DFT results

Compound & Space group & Theory & Elastic shear modulus [GPa] & Tensile modulus [GPa] & expt. \\
\hline
Ac-Ir compound Ac$_2$Ir & Pnma, orthorhombic & r²SCAN & 17 & 45 & - \\
Sc2W3Si4 & Pnma & r²SCAN & 111 & 280 & - \\
YZrN2 & R-3m & r²SCAN & 156 & 378 & - \\
NiCo$_8$Rh$_{15}$S$_{32}$ (nickel cobalt rhodium sulfide) & R-3m, rhombohedral & r²SCAN & 48 & 124 & - \\
Ca-Al compound Ca$_2$Al$_7$ & R-3m, rhombohedral & LDA & 32 & 84 & - \\
BaLa$_2$ZnO$_5$ (barium lanthanum zinc oxide) & I4/mcm, tetragonal & r²SCAN & 59 & 152 & - \\
KTaO3 & Pnma & r²SCAN & 52 & 127 & KTaO3 (Pm-3m): shear modulus = 124 GPa, Young's modulus = 316 GPa \\
Pb8Ge7VF48 & P-1 & r²SCAN & 14 & 33 & - \\
NdMg5Sb4 & P-3m1 & r2SCAN+rVV10 & 21 & 55 & - \\
Zr-Mn-Al compound Zr$_3$Mn$_8$Al & P3m1, trigonal & r²SCAN & 67 & 155 & - \\
Ba-Rh-Pb compound Ba$_2$Rh$_2$Pb & C2/c, monoclinic & r²SCAN & 20 & 53 & - \\
ScNiP & Pnma & GGA-PBEsol & 102 & 253 & - \\
Co$_2$FeO$_4$ (cobalt iron oxide) & Imma, orthorhombic & r2SCAN+U & 75 & 197 & - \\
Fe$_6$CoSi (iron cobalt silicide) & R-3m, rhombohedral & r²SCAN & 91 & 235 & - \\
Co3RuGa4 & Pmmm & r²SCAN & 100 & 253 & - \\
perovskite CaRhO$_3$ & - & r²SCAN & 76 & 201 & - \\